Simulation summary

Ir3Zn(100) slab (space group Imm2), 8.2 Å film by GGA-PBEsol => work function 4.89 eV
Zr2ZnAl(100) slab (space group I4/mmm), 4.3 Å film by PET-OMat-S (machine-learned potential) => surface energy 1.42 J/m2
MgYAl (space group P-62m) by r²SCAN => density of states within about 0.2 eV of the Fermi level 0.220 states/eV per atom
SiAsS (space group P-1) by HLE17 => mean electron mass 0.61 m_e
Cs2AgCuO4(010) slab (space group Amm2), 13.0 Å film by r²SCAN => ionization energy 3.83 eV
CaSnO3 (space group R-3), Ag substituting for Ca, 1 in 8 by r²SCAN => net spin moment of the cell 1 μB, largest spin moment on one atom 0.399 μB
CuInTe2 (copper indium telluride) (space group Pmn21), (100) surface plane, 6.6 Å film by r²SCAN => ionization energy 4.88 eV
HfNbVMoO6 (space group R3) by r²SCAN (remark: doubtful: the run may have ended in a false, metastable or unconverged electronic or spin state) => density of states within about 0.4 eV of the Fermi level 0.512 states/eV per atom, spin polarisation near the Fermi level 33.61 %, largest spin moment on one atom 2.398 μB
filled skutterudite Co4SnSb12, neutral Sb on the Co site, 34-atom cell by PBEsol+DMFT => largest lasting moment of a d shell in the paramagnet 0.091 μB, largest instantaneous moment of a d shell 1.326 μB
WAl (space group Fd-3m) by mBEEF => volume 14.7 Å³/atom
Tl2Cu2GeTe4(110) slab (space group Fmm2), 4.1 Å film by HSE => surface energy 0.21 J/m2
BeZnSe2 (space group Cm), neutral Cu interstitial, 32-atom cell by GGA-PBEsol (remark: doubtful: the moment doesn't fit the electron count, so bands are partly filled on this k-mesh) => net spin moment of the cell 0.780 μB, largest spin moment on one atom 0.109 μB
HfSn7B4N4 (space group Cm) by GGA-PBEsol => density 7.114 g/cm³, mean distance to the nearest neighbour 2.068 Å, lattice constant a 6.522 Å, lattice constant b 6.220 Å, lattice constant c 12.88 Å, β of the conventional cell 97.65 °
Sr3CaAl4O10 (space group P1) by HSE (remark: doubtful: the cell and its end members may not have kept one structure) => energy of mixing from Ca2Al2O5 and Sr2Al2O5 in the Ima2 structure 1.788 meV/atom
IrGaAl4(010) slab (space group I41/amd), 8.4 Å film by r2SCAN+rVV10+SOC (remark: doubtful: it includes the strain energy of another functional's geometry) => surface energy 1.61 J/m2
Ca2ZrPbO6 (space group R3), Se substituting for O (site 1 of 2), 1 in 24 by PBEsol0 => calculated widest gap near the Fermi level 3.407 eV, calculated gap between filled and empty levels 3.407 eV
Ru3Co3Ge2Si4 (space group Amm2), neutral Co-on-Si antisite (next to 4 Co, 2 Ge, 4 Ru and 4 Si), 36-atom cell, from the pure elements by r²SCAN => defect formation energy 0.46 eV
RbScS2O8 (space group P-3) by DD-RSH-CAM => calculated widest gap near the Fermi level 9.882 eV, calculated gap between filled and empty levels 9.882 eV
RbSrCl3 (space group Pnma), (001) surface, 7.6 Å film by HSE => ionization energy 7.56 eV
YRh2Pt (space group C2/m), Al on the Pt site (site 1 of 2), 1 in 9 by r²SCAN => density of states within about 0.4 eV of the Fermi level 0.658 states/eV per atom
TiRu3RhAl3 (space group P4mm), (110) surface, 6.4 Å film by r²SCAN => work function 4.68 eV
ordered PbS0.25Se0.75 (space group P21/m), neutral Se vacancy (site 3 of 3), 32-atom cell by HSE => mean outward shift of the defect site's first shell of neighbours -0.129 Å, largest shift of a host atom 0.379 Å
Ba2SrSb2 (space group P-3m1) by GGA-PBEsol => energy of formation -1.01 eV/atom
RaMnN3 (space group Cmcm), neutral interstitial Mn, 30-atom cell by r²SCAN (remark: doubtful) => density of states within about 0.4 eV of the Fermi level 0.384 states/eV per atom, spin polarisation near the Fermi level 5.02 %, net spin moment of the cell 8.843 μB, largest spin moment on one atom 2.297 μB
TaV2N3 (space group R32) by PET-MAD-S 1.6 (machine-learned potential) => volume 9.4 Å³/atom
TaWMo2Ge4Si4 (space group Imm2) by r²SCAN => volume 14.5 Å³/atom
TiTa2AlC2 (space group P63/mmc), neutral C vacancy, 48-atom cell, from the pure elements by HSE (remark: doubtful: it includes the strain energy of another functional's geometry) => defect formation energy 1.98 eV
Zn2AlNO2 (space group Cmc21), (100) surface, 9.5 Å film by N12-SX => calculated smallest direct gap 3.644 eV
Sc2NbVO8 (space group Amm2) by GAM => energy of formation -2.58 eV/atom
Ti4GaGeN2(11-20) slab (space group P-6m2), 7.5 Å film by r²SCAN => calculated band gap 0.00 eV
Ge2PtS2Te2, neutral Ge vacancy in a sheet, 35-atom cell by GGA-PBEsol => work function 5.51 eV
Fe5CoNi4, (110) surface slab, about 8 Å thick ({310} on the underlying tetragonal axes), with Pt for the outermost Fe by rev-vdW-DF2 => calculated band gap 0.00 eV